DFT results

Within GGA-PBEsol, SnSiC$_{2}$ (P3m1, trigonal) is found to have a reciprocal of the direction-averaged inverse hole effective mass of 0.450 m_e. Within GGA-PBEsol, T2-phase sodium metaniobate (-1% biaxial strain in the (100) plane) (remark: doubtful) is found to have a reciprocal of the direction-averaged inverse hole effective mass of 1.620 m_e.